Calculated properties

formula; space group; case; theory; remark; result
Ni9 Sc2 V1; P4/mmm; Zr incorporated on the vanadium sublattice, 1 out of 4; GAM; -; DOS within ~0.4 eV of EF 0.784 states/eV per atom
Fe7Ga3; P-1; Zn substituting for Ga (next to 12 Fe), 1 in 9; r2SCAN; doubtful: it relaxed to a cell whose proportions differ from the given one's by over 8%; "DOS within ~0.4 eV of EF 0.490 states/eV per atom; spin polarisation near the Fermi level -36.19 %; net magnetic moment of the simulation cell (spin only) 52.93 μB; maximum spin magnetic moment on a single atom 2.714 μB"
Ga6 Rh4 Y1; P-6m2; Fe incorporated on the Rh sublattice (10-fold site), 1 out of 12; r2SCAN; -; DOS within ~0.4 eV of EF 0.423 states/eV per atom
Ca1 Cr3 Ni3 P6 Sr2; F222; -; WC; -; DOS within ~0.4 eV of EF 0.648 states/eV per atom
Mo1 N2 Ti1; P-3m1; P incorporated on the N sublattice, 1 out of 18; r2SCAN; -; DOS within ~0.4 eV of EF 0.411 states/eV per atom
Sc12TiIn3; P4/mmm; -; LDA; -; DOS within ~0.4 eV of EF 1.451 states/eV per atom
SrCa2LaIr; P2/m; Fe substituting for Ir, 1 in 6; PBEsol; -; "DOS within ~0.4 eV of EF 0.838 states/eV per atom; spin polarisation near the Fermi level -8.71 %; maximum spin magnetic moment on a single atom 1.500 μB"
ordered Ta₀.₇₅Nb₀.₂₅P; Pmm2; -; PBEsol; -; DOS within ~0.4 eV of EF 0.183 states/eV per atom